Calculated properties

With LC-ωPBE-D3(BJ)/SMD//B3LYP-D4, we obtain for the aqueous cleavage of the Ge-Ge bond of GeH(GeH3)(OH)-GeH3 (a cluster model of germanium) by HF with H3O⁺ (3 further explicit waters, etchant at 1 mol/L, its parts already together, associative path) (remark: this method missed its lab check; the change with temperature is unreliable; ωB97M-V's barriers for Ge and SiGe are far above those from measured etch rates) a log10 of the Eyring rate constant per bond (s⁻¹) at 80 °C and 1 M preassociated etchant of -11.9.

With r²SCAN, we obtain for an O atom (bonded to 2 Ga and 1 Zn; 2.92 Å from the defect) at an O vacancy (charge 0; the missing O was bonded to 3 Ga; nearest metals Ga at 1.5 Å, Ga at 1.9 Å, Ga at 2.1 Å, Zn at 3.2 Å and Zn at 3.6 Å) in a-GaZnO (Ga:Zn = 1:1) (remark: not checked against measurements; a learned potential made the glass; includes a lasting rearrangement of the glass; with the core hole its sign may differ) an initial-state O 1s core-level binding energy shift relative to the O average in the defect-free film of 0.11 eV and an initial-state O 1s core-level binding energy shift relative to the same atom in the defect-free structure of -0.34 eV.